- C$_6$H$_{16}$B$_2$Cl$_4$N$_2$ [P$\bar{1}$]: PBE0 theoretical E$_{gap}$ 8.21 eV
- C$_{14}$H$_6$Br$_2$O$_2$ [P$\bar{1}$], pressure: 2 GPa: GW (G₀W₀@PBEsol) theoretical E$_{gap}$ 2.64 eV
- Cs$_2$PdSe$_2$ [Immm]: LAK theoretical E$_{gap}$ 1.29 eV
- C$_6$H$_{14}$N$_4$O$_4$Te$_2$ [P$\bar{1}$]: r2SCAN+D3(BJ) theoretical E$_{gap}$ 1.86 eV
- CsAlTe$_2$ [Ama2]: r2SCANh theoretical E$_{gap}$ 2.97 eV
- Ir5Ni [Amm2], at 8 GPa: LAK theoretical E$_{gap}$ 0.00 eV
- AlBN$_2$ [P$\bar{4}$m2], ε$_{biax}$ = -1.5% in the (110) plane: HSE06@PBE theoretical E$_{gap}$ 3.86 eV
- C14H4S12 [P-1], +2.4% biaxial strain in the (010) plane: HSE06+D3(BJ) theoretical E$_{gap}$ 2.05 eV
- C$_2$H$_6$Zn [P2$_1$/c], pressure: 8 GPa: LDA theoretical E$_{gap}$ 3.47 eV
- Sc$_2$CuGa$_2$ [Amm2]: r²SCAN theoretical E$_{gap}$ 0.00 eV
- Ca4As2BrI [R-3m]: r²SCAN theoretical E$_{gap}$ 1.84 eV
- NaCdI$_3$ [R$\bar{3}$], +2% biaxial (0001) strain at constant perpendicular cell length: r²SCAN theoretical E$_{gap}$ 2.78 eV
- MgBe$_4$SSe$_4$ [R3m]: DD-r2SCANH theoretical E$_{gap}$ 3.52 eV
- GeSb6S10 [R-3m], at 1.5 GPa: vdW-DF-C09 theoretical E$_{gap}$ 0.27 eV
- Y$_2$CoNi$_4$Si$_3$ [P$\bar{4}$m2]: TASK theoretical E$_{gap}$ 0.00 eV
- Ge$_2$H$_4$O$_2$SSe [Pc]: LDA theoretical E$_{gap}$ 2.00 eV
- MgHF [Pmn2$_1$]: WC theoretical E$_{gap}$ 4.55 eV
- CaHfPb$_2$O$_6$ [F$\bar{4}$3m]: HSE theoretical E$_{gap}$ 4.26 eV
- VFe$_5$Cu$_2$ [I4/mmm]: PBEsol+SOC (remark: doubtful) theoretical E$_{gap}$ 0.00 eV
- C$_3$ClN [P2$_1$/m], pressure: 3 GPa: DSH theoretical E$_{gap}$ 5.82 eV
- ScSiO [R$\bar{3}$m]: LDA (remark: doubtful: the gap is so narrow that the bands may be crossed or inverted) theoretical E$_{gap}$ 0.06 eV
- C$_4$H$_4$Cl$_2$ [P$\bar{1}$]: DD-RSH-CAM theoretical E$_{gap}$ 5.44 eV
- Sn$_3$SbO$_4$F$_3$ [R3], using the Sn$_3$AsO$_4$F$_3$ cell parameters: DSH theoretical E$_{gap}$ 4.63 eV
- Ni$_3$CuIn$_2$ [P3m1], using the Au$_3$CuIn$_2$ cell parameters: HSE theoretical E$_{gap}$ 0.00 eV